Within r2SCAN+SOC, the (1 1 0) facet of TaRh$_2$Ga (space group P4/mmm, tetragonal) (film thickness 4.1 Å) is found to have a density of electronic states g(E) within roughly 0.2 eV on either side of the Fermi level of 0.680 states/eV per atom.

In$_5$Ga$_2$Sb$_7$ (space group F222, orthorhombic) was studied in r2SCAN, where its lattice parameter a equals 3.203 Å, its lattice parameter b equals 8.108 Å and its unit-cell edge length c equals 57.06 Å.

Within SevenNet-l3i5 (machine-learned potential), a substitutional silver impurity at the gold site (Ag$_{\mathrm{Au}}$) in AuCu$_5$Zn$_2$ (space group Pbam, orthorhombic) (1 in every 4 substituted) is found to have an energy of substitution of 0.42 eV.

The (11-20) surface of Cs2PbF6 (space group P-3m1) (12.8 Å film) was studied in PET-MAD-S 1.6 (machine-learned potential), where its specific surface energy equals 0.34 J m⁻².

Within r2SCAN, the (001) surface of Co2PdNi6 (space group C2/m) (21.3 Å film) is found to have a workfunction of 4.44 eV.

The (111) surface of Cs2PoAt6 (space group Fm-3m) (20.7 Å film) was studied in TASK, where its valence band maximum below the vacuum level equals 5.67 eV.

A substitutional iron impurity at the manganese site (Fe$_{\mathrm{Mn}}$) in Y$_2$MnNi$_4$P$_3$ (space group P-4m2, tetragonal) (1 in every 4 substituted) was studied in r2SCAN+rVV10, where its energy of substitution equals 0.19 eV.

A substitutional zinc impurity at the silicon site (Zn$_{\mathrm{Si}}$) in Mg$_2$SiO$_4$ (space group Fd-3m, cubic) (1 in every 8 substituted) was studied in r2SCAN, where its lattice parameter a equals 8.112 Å, its average of the 4 shortest interatomic distances from the doping site equals 1.900 Å and its relative change in volume per atom equals 1.887 %.

Within HSE06, the (0 0 1) facet of FeCoNi$_3$ (space group Cmcm, orthorhombic) (film thickness 6.9 Å) (remark: doubtful: the cells may be in different spin or electronic states, so their differences needn't come from the stated change) is found to have a magnetic moment of 1.51 μB per atom.

A neutral gold vacancy (V$_{\mathrm{Au}}$) (next to 3 Au, 4 Rh and 7 Zn) in Rh$_2$Au$_3$Zn$_4$ (space group P-3m1, trigonal) (36-atom supercell, referenced to the pure elements) was studied in r2SCAN+SOC (remark: doubtful: it includes the strain energy of another functional's geometry), where its energy of formation equals 0.80 eV.

The (010) surface of InGaAlP3 (space group Cc) (17.8 Å film) was studied in r2SCAN+D3(BJ), where its valence band maximum below the vacuum level equals 5.54 eV.

Fe substituting for Zn (next to 1 Se and 3 Te) in MgZn3Se2Te2 (space group P3m1) (1 in 12) was studied in HSE06, where its theoretical occupied-unoccupied gap equals 1.599 eV, its total magnetic moment per cell equals 4 Bohr magnetons and its largest local magnetic moment (spin contribution) equals 3.517 Bohr magnetons.

The (1 0 0) facet of Fe$_2$Pd$_6$Cu (space group Fmmm, orthorhombic) (film thickness 7.8 Å) was studied in HSE06, where its magnetic moment equals 0.96 μB per atom.

A neutral silver vacancy (V$_{\mathrm{Ag}}$) (next to 10 Ag and 2 Cr) in CrAg$_7$ (space group Fm-3m, cubic) (32-atom supercell) was studied in PBEsol, where its density of electronic states g(E) within roughly 0.4 eV on either side of the Fermi level equals 0.314 states/eV per atom, its DOS spin polarization near E$_F$ equals -6.45 %, its total magnetic moment per cell equals 17.67 Bohr magnetons and its largest local magnetic moment (spin contribution) equals 3.955 Bohr magnetons.

ordered Cd$_{0.6}$Zn$_{0.4}$Se$_{0.8}$Te$_{0.2}$ (space group Imm2, orthorhombic) was studied in r2SCAN, where its lattice parameter a equals 4.243 Å, its lattice parameter b equals 21.56 Å and its unit-cell edge length c equals 5.965 Å.

Within RS-DDH, ordered In$_{0.6}$Al$_{0.4}$Sb (space group R3m, rhombohedral) is found to have a theoretical maximum bandgap in the neighbourhood of the Fermi energy of 0.673 eV and a theoretical occupied-unoccupied gap of 0.673 eV.